Calculations on the ligand transfer F* + SiCl4 → Cl* + SiFCl3, which hands Cl to the added Al atom (originally bonded to 5 F; already with 2 Cl in place of as many F) on α-AlF3(01-12) with one added AlF3 unit (1.92 nm² cell) with ωB97M-V//r2SCAN+rVV10 (remark: not checked against measurements; other bonds change too; the product has a lower form) yield an overall reaction energy, separated reactants to separated products of 0.54 eV and an E_des of the gaseous product of 1.31 eV.
Calculations on an ordered monolayer of the carboxylic acid C5H10O2 (R-COOH → RCOO* + ½ H2, R = butyl) on unmodified cobalt (0001) (coverage 3.81 molecules nm⁻², 1 per surface cell) with rev-vdW-DF2 (remark: this kind of calculation missed its lab check) yield a z_max(molecules) − z_max(uncoated surface), excluding H atoms of 6.0 Å.